crystal, space group, system, functional, conduction-band effective mass [m_e]
KAuSe, Cmcm, -, BEEF-vdW, 0.67
C₄H₆, C2/m, -0.75% biaxial strain in the (001) plane, LDA, 0.87